compound & space group & system & theory & remark & result \\
\hline
Si at the (530)[001] Σ17 symmetric tilt GB in bcc W & - & area per solute atom of 0.88 nm² & RPBE & the same calculation in r2SCAN missed its lab check & solute segregation energy to the lowest-energy site from a substitutional site in bulk W (negative if bound) -1.17 eV \\
bond-breaking step CH$_{3}$CH$_{2}$OH* → CH$_{3}$CH$_{2}$O* + H* on oxygen-precovered ruthenium (0001), 9.8 O nm⁻² & - & in-plane cell area 1.02 nm² & r2SCAN+rVV10//rev-vdW-DF2 & the same calculation in rev-vdW-DF2 missed its lab check on clean surfaces' barriers & E$_{a}$ from the adsorbed reactant 1.34 eV; reverse activation energy relative to the separately adsorbed products 0.98 eV; ΔE$_{TS}$ relative to the clean surface (gas-phase reference for both) 0.16 eV \\
F-doped amorphous Ga-Zn-O (one F_O, Ga:Zn = 1:1) & - & O site, original bond lengths 1.83 Å (Ga) and 1.97, 2.07, 2.31 Å (Zn) & DD-PBE0 & a learned potential made the glass; not checked against measurements; one site in one model & Fermi level, counted upwards from the conduction band minimum, at which the ion takes two electrons and parts into a neutral O vacancy and a distant ion (charge +1) -0.54 eV \\
gaseous SeH(OtBu) & - & name: (tert-butoxo)hydridoselenium & binary-encounter-Bethe (BEB) theory on G0W0 levels//ωB97X-D3(BJ) & not checked against measurements & electron ionization (EI) cross-section peak energy 72 eV \\
alpha-Al$_{2}$O$_{3}$ & R$\bar{3}$c, rhombohedral & Fe$_{i}$ defect, N↑ − N↓ equivalent to 0 μB at q = +2 and 1 μB at q = +1, higher-lying local minimum at q = +1 & HSE06 & the spin is unsure; a lower electronic state was found; such barriers missed their lab check, and real ones can be far lower & non-radiative electron-capture barrier by Marcus theory, starting from charge state +2 0.35 eV; E$_{b}$,p (classical, CC diagram, q = +1 before capture) 2.04 eV; hole capture barrier from Marcus theory (initial charge state +1) 1.71 eV \\
cubic SZn & - & Co$_{Zn}$ defect, minimum-energy configuration at every charge state & DD-r2SCAN & not checked against measurements & acceptor ionization energy (−/0) 3.29 eV; pressure coefficient of the (0/-1) transition level relative to the valence band maximum -18 meV/GPa; ∂(E$_{CBM}$ − ε(0/-1))/∂P 79 meV/GPa \\
AsGa & F$\bar{4}$3m, cubic & ordered alloy with Al substituting for 1 of 8 Ga atoms, Ga$_{7}$AlAs$_{8}$ (F$\bar{4}$3m), uncharged cell, pure shear stress on (111) along [11$\bar{2}$], other stresses zero & r2SCAN & - & ε$_{⊥}$ (normal to the slip plane) at shear strain γ = 1.4% 0.0 %; ε$_{⊥}$ (normal to the slip plane) at shear strain γ = 3.5% 0.0 %; ε$_{⊥}$ (normal to the slip plane) at shear strain γ = 7% 0.1 %; ε$_{⊥}$ (normal to the slip plane) at shear strain γ = 10.5% 0.1 %; ε$_{⊥}$ (normal to the slip plane) at shear strain γ = 14% 0.2 %; ε$_{⊥}$ (normal to the slip plane) at shear strain γ = 17.5% 0.2 % \\
the gas-phase protolysis SiH2I2 + H2O2 → SiHI2OOH + H2 & - & - & transition-state theory with Eckart tunneling on r2SCAN-D4//ωB97X-D3(BJ) & the same calculation in ωB97M-V missed its lab check on rates & log10 k$_{HPL}$ at 100 °C (k in cm³/molecule/s) -29.6; log10 k$_{HPL}$ at 200 °C (k in cm³/molecule/s) -26.5; log10 k$_{HPL}$ at 300 °C (k in cm³/molecule/s) -24.3; log10 k$_{HPL}$ at 400 °C (k in cm³/molecule/s) -22.8 \\
free-standing 2H-WTe$_{2}$ monolayer with S at the Te site & - & - & r2SCAN+rVV10 & - & stable defect charge q (E$_{F}$ = midgap) 0.00 e \\
NiSi2 & Fm-3m & randomly placed F atoms on Si sites, 2.9 per 100 lattice sites, or 4% of the Si sites & r2SCAN on PBEsol geometries & many defects may have changed form on relaxing; not fully relaxed & rough proportion of the projected density of states (PDOS) at the Fermi energy due to nickel 67 %; rough proportion of the projected density of states (PDOS) at the Fermi energy due to silicon 32 %; rough proportion of the projected density of states (PDOS) at the Fermi energy due to fluorine 1 % \\
baddeleyite-type HfO$_{2}$ & - & Ag$_{Hf}$ defect, charge +2, spin 1/2, about C1 symmetry, nucleus: O with 1 Ag at 2.02 Å and 2 Hf at 2.16 to 2.22 Å, 2.63 Å from the atom with the most spin & PBEsol on HSE06 geometries & - & ¹⁷O hyperfine coupling (A$_{xx}$ + A$_{yy}$ + A$_{zz}$)/3 -5.94 MHz; anisotropic part b of the ¹⁷O hyperfine interaction (A∥ = a$_{iso}$ + 2b) -9.25 MHz; eQV_zz/h at the ¹⁷O nucleus -10.1 MHz; spin-up minus spin-down electron count in the atom's Voronoi cell 0.060 electrons \\
amorphous SiO2 with 4.1 Si-CH3 per nm² & - & one impact of a neutral 25 eV Xe atom, incident along the normal, on a line that passes 0.98 Å from H 1.2 Å above the top and 1.54 Å from H 1.4 Å above the top, slab at 0 K, depths below the host's highest atom, negative above it & r2SCAN molecular dynamics & the total energy wasn't well conserved; one trajectory, not a mean; a learned potential made the glass & potential energy change at 1.3 fs -0.01 eV; potential energy change at 11.8 fs 0.19 eV; potential energy change at 22.3 fs 1.23 eV; potential energy change at 34.3 fs 3.86 eV; potential energy change at 46.3 fs 6.43 eV; potential energy change at 61.3 fs 8.32 eV \\
zinc-blende GaP & - & Ga$_{P}$ defect, N↑ − N↓ equivalent to 3 μB at q = +1 and 2 μB at q = 0 & HISS & the spin is unsure; from an extrapolated curve; such barriers missed their lab check, and real ones can be far lower & height of the crossing point above the initial-state minimum in the configuration coordinate diagram, electron capture at q = +1 1.35 eV \\
(110) MgF$_{2}$ & - & reaction Mg* + F* + Htfac(g) → Mg(tfac)* + HF(g) (tfac = trifluoroacetylacetonate) at a top Mg atom (originally bonded to 5 F), surface area of 1.58 nm² per cell & RPBE//r2SCAN+rVV10 & not checked against measurements & reaction energy for uptake of the ligand 0.43 eV \\
aqueous equilibrium [Sr(C2H5O7P2)(H2O)7]⁻ ⇌ [Sr(C2H4O7P2)(H2O)5]²⁻ + 2 H2O + H⁺ & - & ligand, in any protonation state: 1-hydroxyethane-1,1-diphosphonate & r2SCAN-D4/SMD//B3LYP-D4 with 12 explicit outer waters & the same calculation in ωB97M-V/SMD missed its lab check; the method's mean absolute error on like measurements is 2.6 log units & acidity constant pK_a at 25 °C 1.7 \\
diamond(100)-(2×1) with H on both atoms of every dimer, one each & - & etch step (*C)2(*CH)CH → the surface without it + CH2(g) (CH2 leaving, with its neighbour's H), surface area of 1.01 nm² per cell & rev-vdW-DF2//r2SCAN+rVV10 & not checked against measurements & ΔE to separated products, best site found 10.60 eV \\
H transfer from adsorbed Si$_{3}$H$_{8}$ to the surface, leaving adsorbed SiH$_{3}$SiH$_{2}$SiH$_{2}$, on Si-terminated C54-TiSi$_{2}$(111) already bearing 4.4 CH$_{3}$CH(CH$_{3}$)O per square nanometer & - & in-plane cell area 1.36 nm² & rev-vdW-DF2 & this method missed its lab check on clean surfaces' barriers; the surface itself rearranges; the layer rearranges into a lower form than its reference; an adsorbed state may be short-lived; it may split as it lands; the layer has a lower arrangement that the search missed; the saddle has no imaginary mode on a rigid slab; counts from the reactant's rearranged layer; the top may be too high, as its layer is in a higher form than the reactant's; the search may have missed a lower arrangement of the layer; the barrier may be too low, as DFT didn't follow the whole path & E$_{a}$ from the adsorbed reactant 2.00 eV \\
ZnEt2 adsorbed on GaN(10-10), with one NH2 on each top Ga and one H on each top N & - & coverage 1.01 per nm², intact & r2SCAN+rVV10 & - & length of the shortest adsorbate-to-surface Zn-N bond 2.17 angstrom; largest Zn-C bond length change, adsorbed minus free molecule 0.075 angstrom \\
2H-AlN & - & (Sc$_{Al}$–B$_{Al}$) defect complex, Cs geometry, charge q = +1 & PBEsol at r2SCAN's lattice & - & interatomic distance d_B–N from the defect B, averaged over 3 adjacent N atoms 1.513 angstrom \\
indium zinc oxide (amorphous, 1 In per 1 Zn) & - & O atom (bonded to 3 In and 1 Zn at 1.93 to 2.18 Å), quenched structure 7, no defects & LAK on r2SCAN geometries & such values missed their lab check; a learned potential made the glass; the sign means little, as η is near 1 & nuclear quadrupole coupling constant C_Q of ¹⁷O -1.69 MHz \\
clean copper (100) surface & - & ordered monolayer of the amine C10H6F17N (R-NH2 → RNH2*, R = 1H,1H,2H,2H-perfluorodecyl), 2.25 molecules/nm², 1 per cell & rev-vdW-DF2 & - & tail gauche bond count 0 per cell; average number of molecule–surface bonds 1 per molecule; adsorbate nitrogen to surface copper bond length 2.12 angstrom \\
splitting of surface-bound CH$_{2}$CNH into surface-bound CH$_{2}$CN and one hydrogen adatom on the nickel/silicon-terminated (010) face of NiSi (b the shortest axis, c the longest) & - & - & rev-vdW-DF2 & this method missed its lab check & E$_{a}$ from the adsorbed reactant 1.37 eV; transition-state energy referenced to the vapour-phase reactant -1.48 eV \\
a free-standing (101) film of 6 cation layers cut from tetragonal (P42/nmc) ZrO2 & - & indexed on a 3.6 × 3.6 × 5.2 Å cell, bare, doped with 1 Ba for Zr and 1 O vacancy per 45 Å² cell, dopants in the second cation layer & PBEsol on r2SCAN+rVV10 geometries & not checked against measurements & doping energy per Ba atom, rock-salt BaO source and m-ZrO$_{2}$ sink -0.013 eV per Ba; Δ(E$_{vac}$,near − E$_{vac}$,far) on doping (faces near to and far from the dopants) -0.51 eV \\
a-In–Ga–Zn–O with cation ratio In:Ga:Zn = 2:1:3 & - & Zn atom (bonded to 4 O; 3.82 Å from the defect) (the higher in coupling of 2 such) at interstitial H (charge +1; as a hydroxyl; nearest metals Ga at 2.4 Å, In at 2.5 Å, Zn at 2.6 Å, Zn at 2.7 Å and In at 3.2 Å) & r2SCAN & such values missed their lab check; a learned potential made the glass; includes a lasting rearrangement of the glass & zinc-67 quadrupolar coupling C_Q 32.7 MHz; η (EFG) 0.55 \\
hydroxylated (0001) slab of hexagonal La$_{2}$O$_{3}$ (OH coverage: 10.0 nm⁻²) & - & C atom (in C12H29N3Ta; bonded to N and 3 C) of the adsorbed product of the step O-H* + Ta(NtBu)(NEt2)3 → O-Ta(NtBu)(NEt2)2* + HNEt2, adsorbate coverage of 0.83 per nm² & PBEsol ΔSCF on r2SCAN+rVV10 geometries & not checked against measurements; one of several forms of this termination; the surface is metastable, as it has a lower form; the product may have lower forms; a little less sure, as it converged slowly & core-level C 1s binding-energy shift (relative to C bonded to N and 3 C in gaseous Ta(NtBu)(NEt2)3) -1.45 eV \\
Ga$_{2}$O$_{3}$ (amorphous) & - & O atom (bonded to 3 Ga; 3.89 Å from the defect) at an O vacancy (charge 0; the missing O was bonded to 3 Ga; nearest metals Ga at 1.4 Å, Ga at 1.8 Å, Ga at 2.2 Å, Ga at 2.8 Å and Ga at 3.0 Å) & r2SCAN & not checked against measurements; a learned potential made the glass; with the core hole its sign may differ & initial-state chemical shift of the O 1s binding energy from its mean in the defect-free film -0.10 eV; O 1s binding energy shift in the initial-state approximation, relative to the same atom without the defect 0.04 eV \\
Hf$_{0.5}$Zr$_{0.5}$O$_{2}$ (polar orthorhombic, No. 29) doped with Y and Ta on 6.25% and 6.25% of the cation sites respectively & - & (001) film, 0% biaxial strain, Hf$_{14}$Zr$_{14}$Y$_{2}$Ta$_{2}$O$_{64}$ SQS cell, homogeneous polarization switching with polar and spacer layers interchanged & r2SCAN+rVV10 & - & transition-state cell volume normalized per cation site 33.72 Å³; computed band gap E$_{g}$ (at the transition state) 4.39 eV \\
diamond-cubic Ge & Fd$\bar{3}$m, cubic & Te$_{Ge}$ defect, net charge: +1, unpaired electrons: 1, free-carrier scattering omitted & HSE06 (partly with r2SCAN force constants) + T-matrix and Boltzmann transport & the same calculation in r2SCAN missed its lab check on dopants that give free carriers; leaves out scattering by the defect's spin or reorientation; from a small supercell, whose images affect the defect strongly & phononic thermal conductivity at 300 K with 1 × 10¹⁷ defects per cubic centimeter 66.4 W m⁻¹ K⁻¹; κ$_{L}$ at 300 K with 1 × 10¹⁸ defects/cm³ 65.7 W m⁻¹ K⁻¹; k$_{L}$ (300 K, defect conc. 1e19 cm⁻³) 60.0 W m⁻¹ K⁻¹; κ$_{ph}$ (T = 300 K, N$_{def}$ = 1 × 10²⁰ cm⁻³) 40.3 W m⁻¹ K⁻¹; κ$_{L}$ at 300 K with 1 × 10²¹ defects/cm³ 16.5 W m⁻¹ K⁻¹ \\
AbbA CbA-stacked antiparallel heterobilayer of CdCl$_{2}$ on GaSe & - & sites labeled bottom to top, uppercase for anions and lowercase for cations, strained to the same lattice parameter & LDA & not checked against measurements & total energy relative to the AbbA BaC-stacked bilayer 0.87 meV per unit cell; distance from the top atomic plane of the lower layer to the bottom atomic plane of the upper layer 2.979 angstrom; ΔV (top vacuum − bottom vacuum) 77.4 mV; ω$_{shear}$ (rigid layers) 15.3 cm⁻¹; layer-breathing phonon frequency with the layers treated as rigid 27.9 cm⁻¹ \\
NV & P$\bar{6}$m2, hexagonal & Cd diffusion via vacancies, substituting for V, as a complex with a vacant V site & optB86b-vdW on r2SCAN geometries & not checked against measurements; a structure wasn't relaxed in its final electronic state; activation energies built on it missed their lab check & migration barrier within the (001) plane 2.69 eV; upper bound on the barrier to 3D long-range migration, E$_{m}$ 2.98 eV; energy of the highest solute–vacancy exchange transition state above the lowest-energy solute–vacancy pair 1.37 eV \\
diffusion of the Si self-interstitial along the coincidence interface of B20 CoSi(001) with N-terminated TiN(111) & - & 6:15 coincidence cell, rotation angle 0°, TiN strained by 1.5% and -2.4% & RPBE & the same calculation in r2SCAN missed its lab check; an idealized interface; the defect's lowest form includes an antisite, and might come apart; not relaxed in its magnetic state; the interface was relaxed in a higher electronic state & defect segregation energy, E$_{seg}$, from the CoSi bulk to the boundary (negative for attraction) -5.38 eV \\
sinoite (N$_{2}$OSi$_{2}$) & - & Co$_{Si}$ defect, charge -2, spin 3/2, about C1 symmetry, nucleus: O with 1 Si at 1.56 Å and 1 Co at 1.87 Å, 1.87 Å from the atom with the most spin & r2SCAN on HSE06 geometries & - & eQV_zz/h at the ¹⁷O nucleus -2.31 MHz; spin-up minus spin-down electron count in the atom's Voronoi cell 0.094 electrons \\